Computed values

(110) surface of silicon with every outermost atom terminated by a single hydrogen atom, etch step (*Si)(*SiH)SiF2 + HCl(g) → (*Si)SiClF2 + *SiH2 (HCl breaking the Si-Si chain bond; once the site has reacted with 1 HF), cell area 1.25 nm² | transition-state theory on RPBE//r2SCAN+rVV10 (remark: r2SCAN+rVV10 missed its lab check on barriers) | log10 of the rate of crossing the barrier in s⁻¹ (from the gas at 1 Torr, per free site, 25 °C) -21.6 | log10 of the rate of crossing the barrier in s⁻¹ (from the gas at 1 Torr, per free site, 250 °C) -11.1 | log10 of the rate of crossing the barrier in s⁻¹ (from the gas at 1 Torr, per free site, 600 °C) -5.4
SiO2(101) surface (α-cristobalite) bearing 4.9 OH/nm² as single silanols, reaction O-SiMe3* + BCl3 → O-BCl2* + SiMe3Cl (inhibitor's displacement; following O-H* + SiMe3(NMe2) → O-SiMe3* + HNMe2; the grafted Si is bonded to one O of the surface), 1.63 nm² supercell | transition-state theory on rev-vdW-DF2//r2SCAN+rVV10 (remark: not checked against measurements) | log10 of the rate of crossing the barrier in s⁻¹ (from the gas at 1 Torr, per free site, 100 °C) -18.8 | log10 of the rate of crossing the barrier in s⁻¹ (from the gas at 1 Torr, per free site, 200 °C) -15.0 | log10 of the rate of crossing the barrier in s⁻¹ (from the gas at 1 Torr, per free site, 300 °C) -12.5 | log10 of the rate of crossing the barrier in s⁻¹ (from the gas at 1 Torr, per free site, 400 °C) -10.7 | log10 of the rate constant of crossing the barrier in s⁻¹ (from the adsorbed state, 100 °C) -13.4 | log10 of the rate constant of crossing the barrier in s⁻¹ (from the adsorbed state, 200 °C) -8.2